InAs, Li_{i}, net charge +1 e | r²SCAN | radial distance R of the 4 nearest As atoms from Li: 2.65 angstrom | radial distance R of the 6 nearest In atoms from Li: 3.14 angstrom
GaAs, Li_{Ga}, net charge -2 e | HSE06 (remark: from a small supercell, whose images affect the defect strongly) | radial distance R of the 4 nearest As atoms from Li: 2.41 angstrom | force constant k of the Li–As stretch (4 nearest As atoms): 3.4 eV/Å²